## the reaction C2H4* + O* → CH2CH* + OH* on Pt(111)
r2SCAN+rVV10//rev-vdW-DF2 results
remark: not checked against measurements
surface reaction energy ΔE, each adsorbate in its own cell: 0.07 eV

## a-SiBCN containing 8 at.% H (Si28B24N54C8H10 cell), reaction Si-N + HF → Si-F + H-N of one molecule with one Si-N bond, at one 1.86 Å bond picked for a low transition state, with the attacked Si bonded to 3 N and 1 C, and the leaving N to 3 Si at angles of 107° and 119° to the bond
PBE0-D3(BJ) on r2SCAN+rVV10 geometries results
remark: the same calculation in r2SCAN+rVV10 missed its lab check on reaction energies; the glass is a bond-switching model; this glass's gap and easiest reactions may be those of defects; the attacked bond doesn't fully break
overall reaction energy from the free gas molecule and guest-free glass to the product (negative if downhill): -2.11 eV

## a-Si3N4 surface bearing 4.3 NH2 groups and 4.3 NH groups per nm², reaction N-H* + Ru(dmpd)2 → N-Ru(dmpd)* + Hdmpd (Ru(dmpd)2 = bis(2,4-dimethylpentadienyl)ruthenium) at a full inhibitor layer of acetylacetone (enol) (bound by Hacac + NH2* → C5H7O2* + NH3; 3.4 per nm²), less one molecule per cell,, 1.16 nm² cell
HSE06-D3(BJ)//r2SCAN+rVV10 results
remark: not checked against measurements; its edge-sharing tetrahedra may be unusually reactive; one patch of a glass that a learned potential made; the slab has a lower form
ΔE_rxn (separated reactants → adsorbed products): 2.23 eV
E(separated products) − E(separated reactants): 1.90 eV

## non-crystalline Al2O3 with 7.2 surface OH groups per square nanometer, reaction [C6H5O]* + MoO2Cl2 → Cl* + [C6H5O]MoO2Cl at a full inhibitor layer of phenol (bound by phenol + OH* → C6H5O* + H2O; 3.6 per nm²), 1.11 nm² cell
optB88-vdW//r2SCAN+rVV10 results
remark: not checked against measurements; one patch of a glass that a learned potential made; the slab has a lower form
E(separated products) − E(separated reactants): 0.68 eV

## CNH(ads) → CN(ads) + H(ads) on the W(110) surface
r2SCAN+rVV10//rev-vdW-DF2 results
remark: not checked against measurements
surface reaction energy ΔE, each adsorbate in its own cell: -0.95 eV

## the reaction RuO(OH)* + H* → RuO* + H2O* on Ru(0001)
r2SCAN+rVV10//rev-vdW-DF2 results
remark: this method puts whole depositions too far uphill
surface reaction energy ΔE, each adsorbate in its own cell: 0.96 eV

## reaction chain-C6* → CCCCC* + C* on Si-terminated C54-TiSi2(111), chain-C6: a chain of bare carbon atoms
r2SCAN+rVV10//rev-vdW-DF2 results
remark: not checked against measurements; the surface itself rearranges
surface reaction energy ΔE, each adsorbate in its own cell: -0.30 eV

## non-crystalline Ta2O5 with 4.7 surface OH groups per square nanometer, reaction Ru(PhEt)(Et-chd) → RuC8H12* + C8H10* (Ru(PhEt)(Et-chd) = (1-ethyl-1,4-cyclohexadiene)(ethylbenzene)ruthenium), 1.27 nm² cell
rev-vdW-DF2//r2SCAN+rVV10 results
remark: not checked against measurements; one patch of a glass that a learned potential made; the slab has a lower form
ΔEr for forming the adsorbed products from the non-interacting reactants, with the surface annealed: -0.11 eV

## Cl-terminated Ge(001)-(2×1) except at the reaction site, reaction GaCl3(g) → GaCl2* + Cl* (dissociative adsorption) at the two atoms of one dimer (bare Ge and bare Ge), 2.56 nm² cell
RPBE//r2SCAN+rVV10 results
remark: not checked against measurements
ΔE_rxn from the separated reactants to the product: -0.54 eV

## reaction Ti(CH3CH(CH3)OH)(CH3CH(CH3)O)N* → Ti(CH3CH(CH3)O)N* + CH3CH(CH3)OH* on N/Ti-terminated TiN(100)
r2SCAN+rVV10//rev-vdW-DF2 results
remark: this method puts whole depositions too far uphill
surface reaction energy ΔE, each adsorbate in its own cell: 0.73 eV

## amorphous-phase Zr2Al2O7, reaction Al-O + NH3 → Al-NH2 + H-O of one molecule with one Al-O bond, at one 1.83 Å bond picked for a low transition state, with the attacked Al bonded to 5 O, and the leaving O to 2 Al and 1 Zr at angles of 111° and 127° to the bond
rev-vdW-DF2 on r2SCAN+rVV10 geometries results
remark: the same calculation in r2SCAN+rVV10 missed its lab check on reaction energies; a learned potential made the glass; other bonds change too; the search is unsure in glasses with a metal; the attacked bond doesn't fully break
overall reaction energy from the free gas molecule and guest-free glass to the product (negative if downhill): 0.65 eV

## CH2CCHCH* + O* → CH2CCHC* + OH* on Rh(111)
optB88-vdW//rev-vdW-DF2 results
remark: not checked against measurements
surface reaction energy ΔE, each adsorbate in its own cell: 0.29 eV

## CH3Cl* → CH3* + Cl* on Al/Ni-terminated NiAl(110)
RPBE//rev-vdW-DF2 results
remark: not checked against measurements
surface reaction energy ΔE, each adsorbate in its own cell: -0.36 eV

## non-crystalline HfO2 with 6.7 surface OH groups per square nanometer, reaction O-H* + HfCl4 → O-HfCl3* + HCl at a full inhibitor layer of benzenethiol (bound by PhSH + OH* → C6H5S* + H2O; 4.2 per nm²), 1.19 nm² cell
ωB97M-V//r2SCAN+rVV10 results
remark: not checked against measurements; one patch of a glass that a learned potential made; other bonds change too
E(separated products) − E(separated reactants): 0.21 eV

## reaction TiCpCl3* → Ti(cyclo[CCHCHCHCH])Cl3* + H* on Al-terminated Al3Ti(110)
RPBE//rev-vdW-DF2 results
remark: this method puts whole depositions too far uphill
surface reaction energy ΔE, each adsorbate in its own cell: 0.33 eV

## reaction Ir(Me-amd)* → Ir(CH3NC(CH3)NCH2)* + H* on Ir(111), Me-amd: N,N'-dimethylacetamidinate
rev-vdW-DF2 results
remark: this method puts whole depositions too far uphill
surface reaction energy ΔE, each adsorbate in its own cell: -0.21 eV

## surface reaction CNH* → CN* + H* on the Ni-terminated δ-Ni2Si(100) surface (axes b < a < c)
RPBE//rev-vdW-DF2 results
remark: not checked against measurements
surface reaction energy ΔE, each adsorbate in its own cell: -0.15 eV

## the reaction W((CH3)3CN)2(N(CH3)2)2* → W((CH3)3CN)2(N(CH3)2)* + N(CH3)2* on Si-terminated tetragonal WSi2(112)
optB88-vdW//rev-vdW-DF2 results
remark: this method puts whole depositions too far uphill
surface reaction energy ΔE, each adsorbate in its own cell: -1.39 eV

## reaction HCl* → Cl* + H* on Mo/N-terminated β-Mo2N(001)
r2SCAN+rVV10//rev-vdW-DF2 results
remark: not checked against measurements
surface reaction energy ΔE, each adsorbate in its own cell: -2.10 eV

## reaction Al(C2H5)(Cp)* → Al(C2H5)* + (Cp)* on Al-terminated θ-CuAl2(001)
RPBE//rev-vdW-DF2 results
remark: this method puts whole depositions too far uphill; a bond is so stretched that an adsorbate may be little more than its pieces
surface reaction energy ΔE, each adsorbate in its own cell: -0.36 eV

## the reaction CH3CH(CH3)NC* → CH3CH(CH2)NC* + H* on Ni(111)
RPBE//rev-vdW-DF2 results
remark: not checked against measurements
surface reaction energy ΔE, each adsorbate in its own cell: 0.83 eV

## Si(100)-(2×1) passivated with one F per dimer atom (two per dimer), etch step (*Si)GeF3 + F(g) → *Si• + GeF4(g) (F• breaking the last Ge-Si back bond, from the Ge side; once the site has reacted with 2 F2; Ge in place of the reacting Si atom), 1.18 nm² cell
RPBE//r2SCAN+rVV10 results
remark: not checked against measurements
energy of reaction between the separated reactants and the separated products: -3.72 eV

## the reaction NH3* + F* → NH2* + HF* on Al/Co-terminated CoAl(110)
r2SCAN+rVV10//rev-vdW-DF2 results
remark: not checked against measurements; the slab's lower magnetic state isn't used
surface reaction energy ΔE, each adsorbate in its own cell: 1.15 eV

## BHI2(ads) → BI2(ads) + H(ads) on the Cu(111) surface
r2SCAN+rVV10//rev-vdW-DF2 results
remark: not checked against measurements
surface reaction energy ΔE, each adsorbate in its own cell: -0.85 eV